When FeGeSi30 in P1, No. 1 is calculated with r2SCAN, the shear modulus is 64 GPa and the Young's modulus is 156 GPa.

When BeCr2O4 in Pnma is calculated with r2SCAN+U, the shear modulus is 127 GPa and the Young's modulus is 321 GPa.

We ran r2SCAN+rVV10 on RbTlSe in R3m, No. 160 and found that its shear modulus is 8 GPa and its Young's modulus is 21 GPa.

When Sn2GeSi in I-42d is calculated with r2SCAN, the shear modulus is 39 GPa and the Young's modulus is 97 GPa.

We ran r2SCAN+rVV10 on SrAl2Ge2 in P-3m1, No. 164 and found that its shear modulus is 45 GPa and its Young's modulus is 110 GPa.

We ran r2SCAN+rVV10 on RhTa13O34 in P-1, No. 2 and found that its shear modulus is 91 GPa and its Young's modulus is 232 GPa.

We ran r2SCAN on Mg2BN2Br in P-6m2, No. 187 and found that its shear modulus is 31 GPa and its Young's modulus is 83 GPa.

When BeCrB3O7 in R3m, No. 160 is calculated with r2SCAN+U, the shear modulus is 129 GPa and the Young's modulus is 325 GPa.

When In2Ga2SiTe4 in C2, No. 5 is calculated with r2SCAN+rVV10, the shear modulus is 21 GPa and the Young's modulus is 53 GPa.

We ran r2SCAN+U on Nb6V3O11 in C2, No. 5 and found that its shear modulus is 106 GPa and its Young's modulus is 265 GPa.

We ran r2SCAN+U+rVV10 on CuNi4O5 in C2/m, No. 12 and found that its shear modulus is 95 GPa and its Young's modulus is 248 GPa.

We ran r2SCAN on Be4O3(SeO4) in P1, No. 1 and found that its shear modulus is 54 GPa and its Young's modulus is 132 GPa.

We ran PBEsol on Ti3HgCd in I4mm, No. 107 and found that its shear modulus is 46 GPa and its Young's modulus is 121 GPa.

We ran r2SCAN on Pb5Bi4SnGeTe13 in P1, No. 1 and found that its shear modulus is 19 GPa and its Young's modulus is 45 GPa.

We ran r2SCAN on Na7BiMg2HgTeO12 in C2, No. 5 and found that its shear modulus is 51 GPa and its Young's modulus is 128 GPa.

When Bi2CdSe4 in Fd-3m, No. 227 is calculated with r2SCAN, the shear modulus is 14 GPa and the Young's modulus is 40 GPa.

When InAl4Bi2Sb3 in R3m, No. 160 is calculated with r2SCAN+rVV10, the shear modulus is 27 GPa and the Young's modulus is 70 GPa.

When Pb3Se2S in P-3m1, No. 164 is calculated with r2SCAN+rVV10, the shear modulus is 31 GPa and the Young's modulus is 79 GPa.

When ZrNb9 in P4/m, No. 83 is calculated with r2SCAN, the shear modulus is 14 GPa and the Young's modulus is 42 GPa.

We ran r2SCAN on BeB11C3 in Cm and found that its shear modulus is 231 GPa and its Young's modulus is 528 GPa.

When Sn2Ge in Pnna, No. 52 is calculated with r2SCAN, the shear modulus is 27 GPa and the Young's modulus is 68 GPa.

When CoNi2 in Cmcm is calculated with r2SCAN, the shear modulus is 97 GPa and the Young's modulus is 253 GPa.

When Li2SnWN4 in Pmn21, No. 31 is calculated with r2SCAN, the shear modulus is 47.9 GPa and the Young's modulus is 121 GPa.

We ran r2SCAN+rVV10 on orthorhombic MgGeN2 in Pna21 and found that its shear modulus is 91 GPa and its Young's modulus is 231 GPa.

When CsCdP in I41/acd, No. 142 is calculated with r2SCAN+rVV10, the shear modulus is 12 GPa and the Young's modulus is 30 GPa.

When WSiO4 in Cc, No. 9 is calculated with r2SCAN+U, the shear modulus is 97 GPa and the Young's modulus is 253 GPa.

We ran r2SCAN on Sr7LaTa6V2O24 in R3 and found that its shear modulus is 71 GPa and its Young's modulus is 187 GPa.

We ran r2SCAN on ScHf3N in Pmn21, No. 31 and found that its shear modulus is 69 GPa and its Young's modulus is 173 GPa.

When IrPt3Ag4As in Amm2, No. 38 is calculated with r2SCAN+rVV10, the shear modulus is 46 GPa and the Young's modulus is 127 GPa.

When Ca2Mg6SnP6 in R-3, No. 148 is calculated with r2SCAN, the shear modulus is 43 GPa and the Young's modulus is 104 GPa.

When blossite (Cu2V2O7) is calculated with r2SCAN+U, the shear modulus is 29 GPa and the Young's modulus is 78 GPa.

We ran r2SCAN+rVV10 on Li2PbSe3 in Cmc21 and found that its shear modulus is 10 GPa and its Young's modulus is 27 GPa.